{"formula": "SrNdCrRuO6", "sg": "P21", "xc": "HSE", "remark": "4f levels left out", "calculated band gap [eV]": 1.97}
{"formula": "C11b tungsten disilicide", "experiment": "WSi2 (hexagonal, P6222): band gap = 0.4 eV (film, from temperature dependence of resistivity, resistivity versus temperature)", "xc": "HSE", "calculated band gap [eV]": 0.00}
{"formula": "monoclinic gold gallium hafnium oxide (AuGaHfO3)", "sg": "P21/c", "xc": "r²SCAN", "calculated band gap [eV]": 0.23}
{"formula": "orthorhombic Be4SiO3N2", "sg": "Cmc21", "xc": "HSE", "calculated band gap [eV]": 7.05}
{"formula": "tetragonal Zr2Ga intermetallic", "sg": "I4/mcm", "experiment": "band gap = 0 eV (C16, a metal, no gap)", "xc": "r²SCAN", "calculated band gap [eV]": 0.00}
{"formula": "monoclinic ruthenium vanadium oxide (Ru2VO5)", "sg": "P2/c", "xc": "r²SCAN+U", "calculated band gap [eV]": 0.00}
{"formula": "tetragonal lithium barium indium oxide (LiBa2InO4)", "sg": "I-4", "xc": "r²SCANh", "calculated band gap [eV]": 4.07}
{"formula": "tetragonal Bi2Mn2O3Se2", "sg": "I4/mmm", "xc": "r²SCAN", "calculated band gap [eV]": 0.00}
{"formula": "orthorhombic barium gallium arsenide (Ba3GaAs3)", "sg": "Pnma", "xc": "HSEsol", "calculated band gap [eV]": 1.25}
{"formula": "Lu2MgTaO5N", "sg": "P21", "xc": "r²SCANh", "calculated band gap [eV]": 4.58}
{"formula": "Fe9O14", "sg": "P-1", "xc": "r²SCAN+U", "calculated band gap [eV]": 0.40}
{"formula": "tetragonal germanium dioxide", "experiment": "band gap = 4.68 eV (rutile)", "xc": "HSE", "calculated band gap [eV]": 3.74}
{"formula": "LiGaSiSe4", "sg": "Pc", "xc": "HSEsol", "calculated band gap [eV]": 3.33}
{"formula": "orthorhombic MgSb2S4", "sg": "Pbam", "xc": "r²SCAN+rVV10", "calculated band gap [eV]": 1.42}
{"formula": "Sc2TiSnO6", "sg": "P-1", "xc": "r²SCAN+rVV10", "calculated band gap [eV]": 2.61}
{"formula": "monoclinic vanadium manganese carbide (V3Mn3C4)", "sg": "C2/m", "xc": "r²SCAN", "calculated band gap [eV]": 0.00}
{"formula": "anti-Ruddlesden-Popper Ca4Sb2O", "sg": "I4/mmm", "xc": "HSE", "calculated band gap [eV]": 1.54}
{"formula": "trigonal zinc tin selenide (Zn3SnSe5)", "sg": "P3m1", "xc": "r²SCAN+rVV10", "calculated band gap [eV]": 0.85}
{"formula": "trigonal GaGeNbO6", "sg": "P321", "case": "spin polarisation off", "xc": "r²SCAN+U", "calculated band gap [eV]": 3.39}
{"formula": "V3S", "sg": "P42/nbc", "xc": "r²SCAN", "calculated band gap [eV]": 0.00}
{"formula": "orthorhombic Sr2TiSiO6", "sg": "P212121", "xc": "r²SCAN+rVV10", "calculated band gap [eV]": 3.86}
{"formula": "trigonal nickel gallium zirconium nitride (NiGa2ZrN4)", "sg": "P3m1", "xc": "r²SCAN", "calculated band gap [eV]": 0.00}
{"formula": "monoclinic sodium nickel titanium nitride (Na2NiTi6N9)", "sg": "C2/m", "xc": "r²SCAN", "calculated band gap [eV]": 0.52}
{"formula": "orthorhombic tantalum molybdenum carbide (TaMo2C2)", "sg": "Pnma", "xc": "r²SCAN", "calculated band gap [eV]": 0.00}
{"formula": "orthorhombic cesium iron molybdenum oxide (CsFeMoO5)", "sg": "Cmcm", "xc": "HSE", "calculated band gap [eV]": 2.75}
{"formula": "monoclinic calcium iron ruthenium oxide (CaFeRuO4)", "sg": "P21/c", "xc": "r²SCAN+U", "calculated band gap [eV]": 0.55}
{"formula": "trigonal silver magnesium oxide (Ag2MgO2)", "sg": "P-3m1", "xc": "r²SCAN", "calculated band gap [eV]": 0.00}
{"formula": "In2Si2O7", "sg": "C2/m", "xc": "DD-r²SCANH with spin-orbit coupling", "calculated band gap [eV]": 6.38}
{"formula": "rhombohedral CaFeSn(PO4)3", "sg": "R3c", "xc": "r²SCAN+U", "calculated band gap [eV]": 2.90}
{"formula": "monoclinic Ba2GeTe2Se2", "sg": "P21/m", "xc": "HSE", "calculated band gap [eV]": 1.54}
{"formula": "SrSb2", "sg": "P21/m", "xc": "HSE06 with spin-orbit coupling", "calculated band gap [eV]": 0.13}
{"formula": "orthorhombic nickel gallium germanide (Ni3Ga2Ge)", "sg": "Pnma", "xc": "r²SCAN", "calculated band gap [eV]": 0.00}